Computed values

amorphous Ga-Zn-O with Ga:Zn = 2:1, O atom (bonded to 2 Ga at 1.83 to 1.84 Å), defect-free, quenched sample 7; HSE06 on r2SCAN geometries (remark: such values missed their lab check; a learned potential made the glass); ¹⁷O QCC (C_Q): -6.02 MHz
amorphous In-Zn-O with In:Zn = 2:1, O atom (bonded to 3 In and 1 Zn; 2.87 Å from the defect) at an O vacancy (charge 0; the missing O was bonded to 4 In; nearest metals In at 2.0 Å, In at 2.0 Å, In at 2.5 Å, In at 2.6 Å and In at 3.3 Å); LAK on r2SCAN geometries (remark: such values missed their lab check; a learned potential made the glass; it may ionize in a larger cell; includes a lasting rearrangement of the glass); ¹⁷O QCC (C_Q): 2.70 MHz
amorphous multicomponent oxide with In, Ga and Zn cations in a mole ratio of 3:2:1, O atom (bonded to 2 In and 1 Ga; to 3 In and 1 Ga without the defect; 2.89 Å from the defect) at interstitial H (charge +1; as a hydroxyl; nearest metals Ga at 2.4 Å, In at 2.5 Å, In at 2.8 Å, In at 2.9 Å and In at 3.0 Å); DFT-r2SCAN (remark: such values missed their lab check; a learned potential made the glass); ¹⁷O QCC (C_Q): 4.54 MHz; quadrupolar asymmetry parameter η_Q: 0.57
amorphous multicomponent oxide with In, Ga and Zn cations in a mole ratio of 1:4:1, O atom (bonded to 1 In, 1 Ga and 2 Zn; 3.37 Å from the defect) at an O vacancy (charge +2; the missing O was bonded to 2 Ga and 1 Zn; nearest metals Ga at 1.9 Å, Zn at 2.1 Å, Ga at 2.6 Å, Ga at 3.4 Å and Ga at 3.4 Å); DFT-r2SCAN (remark: such values missed their lab check; a learned potential made the glass; includes a lasting rearrangement of the glass); ¹⁷O QCC (C_Q): 5.34 MHz; quadrupolar asymmetry parameter η_Q: 0.43
amorphous multicomponent oxide with In, Ga and Zn cations in a mole ratio of 3:1:1, O atom (bonded to 3 In and 1 Zn; 3.33 Å from the defect) at interstitial H (charge -1; as H on metal; nearest metals Zn at 1.6 Å, In at 1.9 Å, In at 3.0 Å, In at 3.4 Å and In at 3.5 Å); LAK on r2SCAN geometries (remark: such values missed their lab check; a learned potential made the glass; usually not the lowest form at this charge); ¹⁷O QCC (C_Q): 2.50 MHz
amorphous Ga-Zn oxide (Ga:Zn = 1:1), O atom (bonded to 3 Ga; 2.63 Å from the defect) at an O vacancy holding one H (charge -1; as H on metal; the missing O was bonded to 2 Ga and 1 Zn; nearest metals Ga at 1.2 Å, Ga at 1.7 Å, Zn at 2.7 Å, Ga at 3.5 Å and Zn at 3.6 Å); DFT-r2SCAN (remark: such values missed their lab check; a learned potential made the glass; metals trap two of the electrons); ¹⁷O QCC (C_Q): 5.27 MHz; quadrupolar asymmetry parameter η_Q: 0.04
amorphous In-Ga-O with In:Ga = 2:1, O atom (bonded to 2 In and 2 Ga at 1.97 to 2.19 Å), defect-free, quenched sample 5; DFT-r2SCAN (remark: such values missed their lab check; a learned potential made the glass); ¹⁷O QCC (C_Q): 3.01 MHz; quadrupolar asymmetry parameter η_Q: 0.72
amorphous Ga-Zn-O with Ga:Zn = 5:1, O atom (bonded to 2 Ga and 1 Zn at 1.81 to 1.96 Å), defect-free, quenched sample 6; DFT-r2SCAN (remark: such values missed their lab check; a learned potential made the glass); ¹⁷O QCC (C_Q): 5.23 MHz; quadrupolar asymmetry parameter η_Q: 0.15
amorphous In-Ga-O with In:Ga = 1:1, O atom (bonded to 3 In and 1 Ga; 3.36 Å from the defect) at an O vacancy with one H 2.1 Å away (charge -1; as H on metal; the missing O was bonded to 1 In and 2 Ga; the metals nearest to the vacant site are Ga at 1.4 Å, In at 1.7 Å, Ga at 2.5 Å, Ga at 3.4 Å and Ga at 3.4 Å); HSE06 on r2SCAN geometries (remark: such values missed their lab check; a learned potential made the glass; the structure isn't a minimum in HSE06; metals trap two of the electrons, and in HSE06 such forms are almost never as stable as charge +1); ¹⁷O QCC (C_Q): 1.74 MHz
amorphous In-Ga-Zn oxide (In:Ga:Zn = 2:1:2), O atom (bonded to 1 Ga and 3 Zn at 1.88 to 2.06 Å), defect-free, quenched sample 5; HSE06 on r2SCAN geometries (remark: such values missed their lab check; a learned potential made the glass; the sign means little, as η is near 1); ¹⁷O QCC (C_Q): 3.13 MHz
amorphous multicomponent oxide with In, Ga and Zn cations in a mole ratio of 2:3:1, O atom (bonded to 1 In and 2 Ga at 1.86 to 2.08 Å), defect-free, quenched sample 6; HSE06 on r2SCAN geometries (remark: such values missed their lab check; a learned potential made the glass); ¹⁷O QCC (C_Q): 5.62 MHz
amorphous In-Ga oxide (In:Ga = 1:5), O atom (bonded to 2 In and 2 Ga at 1.93 to 2.24 Å), defect-free, quenched sample 8; DFT-r2SCAN (remark: such values missed their lab check; a learned potential made the glass); ¹⁷O QCC (C_Q): -1.94 MHz; quadrupolar asymmetry parameter η_Q: 0.51
amorphous In-Zn oxide (In:Zn = 5:1), O atom (bonded to 3 In; 2.99 Å from the defect) at interstitial H (charge -1; as H on metal; nearest metals In at 1.8 Å, In at 2.3 Å, In at 2.4 Å, In at 3.6 Å and In at 3.7 Å); DFT-r2SCAN (remark: such values missed their lab check; a learned potential made the glass; usually not the lowest form at this charge; includes a lasting rearrangement of the glass); ¹⁷O QCC (C_Q): 4.36 MHz; quadrupolar asymmetry parameter η_Q: 0.71
amorphous In-Ga-Zn oxide (In:Ga:Zn = 2:1:3), O atom (neighbours Zn at 1.95 Å (which has 4 O), Zn at 1.99 Å (4 O), Zn at 2.05 Å (4 O), Ga at 2.14 Å (4 O); 2.55 Å from the defect) at an O vacancy holding one H (charge +1; as H on metal; the missing O was bonded to 2 In, 1 Ga and 1 Zn; nearest metals Ga at 1.7 Å, In at 2.2 Å, In at 2.5 Å, Zn at 2.5 Å and Ga at 3.2 Å); LAK on r2SCAN geometries (remark: such values missed their lab check; a learned potential made the glass; the sign means little, as η is near 1); ¹⁷O QCC (C_Q): -1.29 MHz; quadrupolar asymmetry parameter η_Q: 0.97
amorphous Ga-Zn oxide (Ga:Zn = 1:5), O atom (bonded to 1 Ga and 2 Zn; to 1 Ga and 3 Zn without the defect; 2.70 Å from the defect) at an O vacancy holding two H (charge 0; as two H on metals; the missing O was bonded to 2 Ga and 1 Zn; nearest metals Ga at 1.8 Å, Zn at 2.0 Å, Ga at 2.8 Å, Zn at 3.2 Å and Zn at 3.3 Å); DFT-r2SCAN (remark: such values missed their lab check; a learned potential made the glass; includes a lasting rearrangement of the glass); ¹⁷O QCC (C_Q): 4.29 MHz; quadrupolar asymmetry parameter η_Q: 0.33
amorphous multicomponent oxide with In, Ga and Zn cations in a mole ratio of 5:1:3, O atom (bonded to 3 In at 2.03 to 2.26 Å), defect-free, quenched sample 5; DFT-r2SCAN (remark: such values missed their lab check; a learned potential made the glass); ¹⁷O QCC (C_Q): 4.07 MHz; quadrupolar asymmetry parameter η_Q: 0.51